| Formula | System | Theory | Remark | C_Q (e²qQ/h) of ⁷¹Ga [MHz] | Quadrupole asymmetry parameter η |
|---|---|---|---|---|---|
| amorphous InGaZnO4 of low density (5.24 g/cm³) | Ga atom (neighbours O at 1.83, 1.83 and 1.88 Å; H at 1.59 Å; nearest metal Zn at 3.06 Å; 1.59 Å from the defect) at an O vacancy holding two H (charge 0; as two H on metals; the missing O was bonded to 2 Ga and 2 Zn; nearest metals Ga at 1.8 Å, Zn at 2.1 Å, Ga at 2.7 Å, Zn at 2.7 Å and Zn at 3.6 Å) | HSE06 on r2SCAN geometries | such values missed their lab check; a learned potential made the glass; includes a lasting rearrangement of the glass | 17.7 | 0.83 |